Calculated properties

* short-circuited Ru(0001)/Hf0.5Zr0.5O2(111)/Ru(0001) capacitor with a polar Pca2_1 film, 6 cation planes thick, ordered alloy, hcp Ru strained to fit the film, abrupt single-domain model, polarization counted from cubic fluorite, with Sn in place of all the outermost cations at its top interface, at the top electrode: PBEsol on r2SCAN+rVV10 geometries (remark: the same calculation in r2SCAN+rVV10 missed its lab check; includes any change in the interface's bonding) switching-induced shift of the electron injection barrier (P away from minus toward the electrode) 0.28 eV
* a shorted capacitor of polar (Pca21) Hf0.5Zr0.5O2 (001) between Mo(110) electrodes, 8 cation planes thick, ordered alloy, bcc Mo strained to fit the film, abrupt single-domain model, polarization counted from cubic fluorite, with Mg in place of all the outermost cations and 1 O removed for each outermost cation at its top interface, at the top electrode: RPBE on r2SCAN+rVV10 geometries (remark: the same calculation in r2SCAN+rVV10 missed its lab check; includes any change in the interface's bonding) switching-induced shift of the electron injection barrier (P away from minus toward the electrode) 0.13 eV
* (0001)-oriented wurtzite Al0.67Sc0.33N between shorted (110)-oriented molybdenum electrodes, 8 cation planes thick, ordered alloy with zigzag chains of the rarer cation, bcc Mo strained to fit the film, single domain, with Y in place of all the outermost cations at its top interface, at the bottom electrode: RPBE on r2SCAN+rVV10 geometries (remark: the same calculation in r2SCAN+rVV10 missed its lab check; an interface reacted; carriers spilled into the film in r2SCAN+rVV10, so barriers and fields reflect a pinned band edge, not the interface; includes any change in the interface's bonding) switching-induced shift of the electron injection barrier (P away from minus toward the electrode) -0.52 eV
* short-circuited W(110)/Hf0.5Zr0.5O2(001)/W(110) capacitor with a polar Pca2_1 film, 8 cation planes thick, ordered alloy, bcc W strained to fit the film, abrupt single-domain model, polarization counted from cubic fluorite, with 1/2 H added for each outermost cation at its top interface, at the bottom electrode: TASK on r2SCAN+rVV10 geometries (remark: the same calculation in r2SCAN+rVV10 missed its lab check; includes any change in the interface's bonding) switching-induced shift of the electron injection barrier (P away from minus toward the electrode) -0.53 eV